PtSi6Y2 (Cmce), (111) slab by DFT-r2SCAN → work function 3.97 eV
CeOSi (Cmcm) by DFT-r2SCAN → largest atomic moment 0.48 μB, magnetisation 0.00 T, size of the spin polarisation at Fermi level 0.00 %, lead of parallel spins over the best other order -9 meV per magnetic atom
marcasite-type As2Os, elements: metals by DFT-r2SCAN → energy of the cheapest swap of two unlike atoms 6.16 eV
TaNb3Co2Si4 (Pmm2) by DFT-r2SCAN → density 8.20 g/cm³, energy above competing phases 8 meV/atom, cohesive energy 6.21 eV/atom, states at Fermi level 0.58 per eV per atom
Ir2La3Zn (Pnma), (100) slab by DFT-r2SCAN (remark: on (100), with the saddle 0.58 eV below the gas) → barrier to splitting gaseous H2O in r2SCAN 0.00 eV
ordered In0.5Al1.5O3 (R3) by DD-RSH-CAM with spin-orbit coupling → calculated band gap 7.17 eV
Bi2Te3 (P-3c1) by optB88-vdW → density 7.11 g/cm³ [experiment: Bi2Te3 (tetradymite, R-3m): density = 7.7 g/cm³]
Ca3Mg3O12Te2 (R3) by DFT-HSE06 → calculated band gap 4.88 eV
N17Nb5O4Ti14 (P3m1), (0001) slab by DFT-r2SCAN → surface energy 0.04 J/m²
AcAsBa2O8Zr3 (P4mm) by DFT-r2SCAN → volume 16.8 Å³ per atom
Gd2La2O7S3Si2 (I4_1/amd) by DFT-r2SCAN → bulk modulus 118 GPa
HfZnGa2 (P4/mmm) by DFT-r2SCAN → calculated band gap 0.00 eV